Computed values

When As1 Au3 Se3 (R3c) is calculated with r²SCAN, the me* is 0.28 m_0.
When ZrSnPtS6 (P3m1) (+0.5% biaxial strain in the (0001) plane) is calculated with r²SCAN+D3(BJ), the me* is 0.60 m_0.
When C7H5P (Pc) (in the C7H5As lattice) is calculated with rVV10, the me* is 2.26 m_0.
We ran SCAN on Ge1 Hf1 Mg2 O6 (R3) and found that its me* is 0.49 m_0.
When As4 Ga3 In5 P4 (R3m) is calculated with r²SCAN, the me* is 0.05 m_0.
When AlGa3S4Cl4 (Cm) is calculated with LDA, the me* is 0.36 m_0.
We ran r²SCAN-L on C4H11NO2 (P2_1/c) (at 4.5 GPa) (remark: doubtful) and found that its me* is 1.18 m_0.
When C14H4O12 (P-1) is calculated with r²SCAN+D3(BJ)-ATM (remark: doubtful), the me* is 4.70 m_0.